1. CaSn4Te5 (I4/mmm): r2SCAN+rVV10 energy of formation -0.60 eV/atom